First-principles data

| Formula | Symmetry | Case | Theory | Remark | Result |
|---|---|---|---|---|---|
| Hf3Ge2 | P4/mbm | In substituting for Hf (4-fold site), 1 in 18 | DFT (PBEsol) | - | substitutional energy 1.49 eV |
| trigonal Ca2CdI6 | P-31m | - | HSE06+D3(BJ) | - | theoretical max. energy gap near EF 3.478 eV; theoretical energy gap between occupied and unoccupied states 3.478 eV |
| Nb5AlSn2 | C2/c | Hf substituting for Nb (15-fold site), 1 in 20 | PET-MAD-S 1.6 (machine-learned potential) | doubtful | substitutional energy -0.36 eV |
| SrPdP | P213 | - | PET-OMat-S (machine-learned potential) | - | lowest optical-branch frequency at the BZ center (negative for an imaginary mode) 63.93 1/cm |
| YNiF5 | C2/c | (100) surface, 8.1 Å film | DFT (r2SCAN) | not the ground state | electron affinity (EA) 4.94 eV |
| orthorhombic Y2Cu4SnGe3 | C222 | zinc substituting for copper (Zn_Cu) (site 3 of 3), on 1 of 12 sublattice sites | DFT (PBEsol) | - | substitutional energy 0.38 eV |
| tetragonal Co8Al | I4/mmm | (100) slab, film thickness 11.1 Å | DFT (r2SCAN) | - | work function φ 4.48 eV |
| ZrNb2P | Cmcm | Ta substituting for Nb, 1 in 12 | DFT (r2SCAN) | - | mean density of states in a window of roughly ±0.4 eV centred on EF 0.469 states/eV per atom |